Calculated properties

- a-InGaZnO4 cooled at a rate of 270 × 10¹² K/s, O atom (bonded to 2 In, 1 Ga and 1 Zn at 1.85 to 2.36 Å), melt-quench model no. 7, without defects: HSE06 on r2SCAN geometries (remark: such values missed their lab check; a learned potential made the glass; the sign means little, as η is near 1) ¹⁷O quadrupole coupling C_Q (eQV_zz/h) -2.57 MHz